First-principles data

compound & space group & system & method & remark & result \\
\hline
V2SeS3 & Pm & - & r²SCAN+SOC & - & μ$_{orb}$ of Se (spins ∥ b) 0.011 Bohr magnetons; selenium orbital moment m$_{orb}$ for the [1 0 0.47] spin direction 0.010 Bohr magnetons \\
La$_3$MnN$_5$ & No. 140 & - & r²SCAN+SOC & - & magnetocrystalline anisotropy energy per unit volume 0.066 MJ/m³; MAE 0.055 meV per magnetic atom \\
CaMn$_5$O$_7$ & No. 11 & - & r²SCAN+U & - & energy above the ground-state hull 36 meV/atom; density ρ 4.86 g/cm^3 \\
Ba$_2$Ag(BO$_3$)$_2$ & No. 12 & - & r²SCAN shifted to the HSE06 gap & - & refractive index at 589 nm 3.29 \\
BaLaCrO$_4$ & No. 107 & - & r²SCAN+SOC & - & magnetocrystalline anisotropy energy per unit volume -0.026 MJ/m³; MAE -0.016 meV per magnetic atom \\
Nb$_2$CoRh & No. 123 & - & r²SCAN+SOC & - & magnetocrystalline anisotropy energy per unit volume -0.18 MJ/m³; MAE -0.067 meV per magnetic atom \\
SrFe(CO3)2 & P-1 & - & r²SCAN+U & - & effective hole mass at 25 degrees from the direction perpendicular to the a–c plane 44 m_0 \\
Zr2CoNi9 & P4/mmm & - & r²SCAN+SOC & - & magnetocrystalline anisotropy energy per unit volume 0.64 MJ/m³; MAE 0.29 meV per magnetic atom; anisotropy field 4.7 T; magnetic hardness parameter √(K/(μ₀M_s²)) 2.61; theoretical (BH)_max 24 kJ/m³ \\
Cs$_3$ScNp$_2$S$_6$ & No. 12 & - & r²SCAN+rVV10 & - & magnetization M 0.00 μB/atom \\
MnNi5Zn4 & P4/mmm & - & r²SCAN+SOC & - & μ$_{orb}$ of Mn (spins ∥ c) 0.015 Bohr magnetons; orbital moment μ$_L$ of Mn for spins parallel to the a axis 0.014 Bohr magnetons \\
SnNTe & P21/c & - & r²SCAN+rVV10 shifted to the HSE06 gap & - & refractive index at 589 nm 2.68 \\
Bi$_2$Se$_2$S & No. 166 & negative charge carriers (e⁻) & r²SCAN+SOC & The undoped crystal's own electrons and holes change the coefficient by 10 μV/K or more up to 10¹⁸ per cm³ at 300 K, up to 10¹⁹ at 600 K and up to 10¹⁹ at 900 K, and the second set's often at heavier doping and lower temperature too. Those values hang on the gap, and on giving electrons and holes the same relaxation time. r2SCAN usually makes a gap too narrow. HSE06 gives these bands a gap of 0.13 eV & S at carrier concentration 1e+18 cm⁻³ and T = 900 K -30 μV/K \\